W3Ge (Pm-3n), neutral H interstitial, 32-atom cell, W-rich by PBEsol → formation enthalpy 1.13 eV
VPt4 (I4/m, no. 87) by PET-OMat-S (machine-learned potential) → heat of formation -0.38 eV/atom
TiNb2As (P1, no. 1) by r2SCAN → DOS near EF (about ±0.4 eV) 0.745 states/eV per atom
Zr3Ti2NbN6 (P3m1, no. 156) by PBEsol → B0 285 GPa
GeS2 (I-42d, no. 122), Ti_{Ge} defect, on 1 of 10 sublattice sites by PBEsol → calculated maximum bandgap in the neighbourhood of the Fermi energy 1.554 eV, calculated energy of the lowest unoccupied state relative to the highest occupied state 1.554 eV; vs measured: undoped GeS2 (amorphous, glass): optical gap 3.2 eV (approximate)
(11-20) SrCoSeO6 surface (P312, no. 149), 9.7 Å thick film by PBEsol (remark: doubtful) → surface energy σ 0.82 J m-2
FeNi5Pt (Imm2) by SevenNet-0 (machine-learned potential) → polycrystalline transverse sound velocity 2.465 km s⁻¹, θD from elastic constants 364.3 K
Cs2TlRuF6 (Fm-3m), (110) surface, 13.0 Å film by r2SCAN → electron affinity (EA) 3.51 eV
Sc2MoO6 (P4_2/mnm, no. 136), neutral Vac_{Mo} defect, simulation box of 36 atoms by r2SCAN+D3(BJ) → total spin magnetic moment of the cell 2 μ_B, largest on-site spin moment 0.798 μ_B
NiAs-type MgTe (P63/mmc), Fe substituting for Mg, 1 in 36 by ωB97X (remark: doubtful: the step to a band edge, which was taken from another method's bands, may not hold here) → calculated maximum bandgap in the neighbourhood of the Fermi energy 5.263 eV, calculated energy of the lowest unoccupied state relative to the highest occupied state 5.263 eV; vs measured: undoped MgTe (phase not stated): band gap 3.5 eV (approximate value)
(101) Ta4NbW surface (P4/mmm, no. 123), 9.3 Å thick film by r2SCAN+SOC → DOS near EF (about ±0.2 eV) 1.100 states/eV per atom
Sr2Pt2Sn (C2/c, no. 15) by r2SCAN+SOC (remark: doubtful: it includes the strain energy of another functional's geometry) → heat of formation -0.93 eV/atom